First-principles data

Sc₃ZnAl₂ (P4/mmm, tetragonal) by DFT (r2SCAN) -> mean Bader charge (Sc) 1.34 e, mean Bader charge (Zn) -1.34 e, mean Bader charge (Al) -1.34 e
C₁₁H₁₈N₄O₂S₂ (P1̄, triclinic) by r²SCAN+rVV10 -> mean Bader charge (C) 0.33 e, mean Bader charge (H) 0.06 e, mean Bader charge (O) -0.59 e, mean Bader charge (N) -0.85 e, mean Bader charge (S) -0.02 e
LaTi₂Ir₂ (I4/mmm, tetragonal) by DFT (r2SCAN) -> mean Bader charge (La) 1.49 e, mean Bader charge (Ti) 1.34 e, mean Bader charge (Ir) -2.09 e
SrLa₂SnN₄ (Cmcm, orthorhombic) by DFT (r2SCAN) -> mean Bader charge (Sr) 1.53 e, mean Bader charge (La) 1.85 e, mean Bader charge (Sn) 1.71 e, mean Bader charge (N) -1.73 e
FeIrS4 (P21/c) by DFT (r2SCAN) -> mean Bader charge (Fe) 0.82 e, mean Bader charge (Ir) 0.59 e, mean Bader charge (S) -0.35 e
La₂CoGa₂ (P1̄, triclinic) by DFT (r2SCAN) -> mean Bader charge (La) 1.21 e, mean Bader charge (Co) -0.84 e, mean Bader charge (Ga) -0.79 e
YNiGa3 (I-4m2) by DFT (r2SCAN) -> mean Bader charge (Y) 1.66 e, mean Bader charge (Ni) -0.49 e, mean Bader charge (Ga) -0.39 e
Mg₂Pd₅Au (I4/mmm, tetragonal) by DFT (r2SCAN) -> mean Bader charge (Mg) 1.63 e, mean Bader charge (Pd) -0.52 e, mean Bader charge (Au) -0.67 e